{"formula": "BaCuAs", "sg": "P-6m2", "xc": "PET-OMat-S (machine-learned potential)", "lowest optical phonon at the zone centre (negative if imaginary) [cm⁻¹]": 94.10}
{"formula": "Pd2Al", "sg": "Cmc21, no. 36", "xc": "DFT-PBEsol", "lowest optical phonon at the zone centre (negative if imaginary) [cm⁻¹]": 62.57}
{"formula": "SnHgSe2", "sg": "P63mc", "xc": "rVV10", "lowest optical phonon at the zone centre (negative if imaginary) [cm⁻¹]": 10.53}
{"formula": "YC8", "sg": "P6/mmm, no. 191", "xc": "MACE-MPA-0 (machine-learned potential)", "lowest optical phonon at the zone centre (negative if imaginary) [cm⁻¹]": 124.4}
{"formula": "rutile germanium oxide", "case": "+2.25% shear deformation between [001] and [110]", "xc": "B3LYP", "lowest optical phonon at the zone centre (negative if imaginary) [cm⁻¹]": 177.0}
{"formula": "Ag6Si", "sg": "C2/m", "xc": "MACE-MPA-0 (machine-learned potential)", "lowest optical phonon at the zone centre (negative if imaginary) [cm⁻¹]": 69.91}
{"formula": "Mg2Pd", "sg": "I4/mcm, no. 140", "xc": "DFT-PBEsol", "lowest optical phonon at the zone centre (negative if imaginary) [cm⁻¹]": 109.6, "resistivity from phonons at 300 K (in the basal plane) [μΩ cm]": 6.248, "resistivity from phonons at 300 K (along c) [μΩ cm]": 12.37, "electron-phonon coupling constant λ": 0.194, "electrons' mean free path at 300 K [nm]": 20.70}
{"formula": "MgCuPd2", "sg": "P4/mmm, no. 123", "xc": "DFT-PBEsol", "lowest optical phonon at the zone centre (negative if imaginary) [cm⁻¹]": 99.16}
{"formula": "C2H3HgClN", "sg": "P21/m, no. 11", "xc": "rVV10", "lowest optical phonon at the zone centre (negative if imaginary) [cm⁻¹]": 29.72}
{"formula": "SnSi3", "sg": "Cm", "case": "-1.5% biaxial strain in the (001) plane", "xc": "hybrid DFT (HSE06)", "lowest optical phonon at the zone centre (negative if imaginary) [cm⁻¹]": 58.30}
{"formula": "TiS2 (titanium(IV) sulfide)", "sg": "P42/mnm, no. 136", "xc": "hybrid DFT (HSE06)", "lowest optical phonon at the zone centre (negative if imaginary) [cm⁻¹]": -73.45}
{"formula": "MgZrCo", "sg": "Cmcm, no. 63", "case": "P = 3 GPa", "xc": "DFT (r2SCAN)", "lowest optical phonon at the zone centre (negative if imaginary) [cm⁻¹]": 98.08}